PBEsol run on Al2 Au3 Mn1 (No. 12), Re at the Mn position, 1 out of 6 (remark: not the ground state) finished: density of states within about 0.4 eV of the Fermi energy = 0.377 states/eV per atom, spin polarisation of the electronic states near the Fermi level = -7.79 %, net spin magnetization integrated over the cell = 19.85 μ_B, maximum local spin moment = 3.835 μ_B
HSE06 run on C1 Ge4 Si11 (No. 6), Ga at the Si position (site 9 of 11), 1 out of 22 finished: density of states within about 0.4 eV of the Fermi energy = 0.100 states/eV per atom
HSE06 run on C5 Nb1 Si2 Ti2 (No. 156), neutral Nb self-interstitial, supercell size: 30 atoms (remark: doubtful: the cells may differ in a second way, such as a distortion that only some of them made, so their differences needn't come from the stated change) finished: density of states within about 0.4 eV of the Fermi energy = 0.081 states/eV per atom
HSE06 run on Pd5 Ti3 (No. 123), Be at the Pd position (next to 2 Pd and 8 Ti), 10% Be doping finished: density of states within about 0.4 eV of the Fermi energy = 0.479 states/eV per atom